{"formula": "cubic zinc-blende Al0.75Sc0.25N with 16.7% of the cations substituted by In", "case": "stress-free, one quasi-random Al28Sc12In8N48 cell", "xc": "r2SCAN", "remark": "not checked against measurements", "energy relative to the wurtzite phase [meV per formula unit]": 81.8}
{"formula": "α-quartz SiO2", "sg": "P3221", "case": "As on Si's site next to F on O's site, charge +1, spin 1/2, about C1 symmetry, nucleus: O with 1 Si at 1.66 Å and 1 As at 1.69 Å, 1.69 Å from the atom with the most spin", "xc": "HSE06", "remark": "this charge is never the stable one", "net p spin on the atom (in its PAW sphere) [electrons]": 0.121}